Simulation summary

HfIrZn in Cmcm, (011) surface
functional: r2SCAN meta-GGA
surface energy: 1.90 J/m2